Computed values

CaAlAsO in P63mc was studied in DFT-r2SCAN, where its hole mass (harmonic mean over directions) equals 0.347 m_e.

The (11-20) surface of CsPbTlBr6 in P312 (15.1 Å film) was studied in HSEsol+SOC, where its ionization energy equals 7.26 eV.

NiIr2 in Pnma, no. 62 was studied in DFT-PBEsol, where its volume equals 13.0 Å³/atom.

A sheet of HfSnPtSe6 was studied in DFT-r2SCAN, where its theoretical widest gap near the Fermi level equals 1.215 eV and its theoretical gap between filled and empty levels equals 1.215 eV.